DFT results

DFT (r2SCAN) predicts that a molecule of O₂ occupying an interstice of a low-density amorphous InGaZnO₄ network (mass density 5.53 g/cm³) (charge state 0, triplet O₂, neither O atom bonded to a metal) (remark: a learned potential made the glass) has a distance between the two bonded oxygen atoms of 1.206 Å, a highest harmonic frequency from a partial Hessian of the defect atoms only of 1609 cm^-1 and a mean q_Bader of that O of -0.01 e.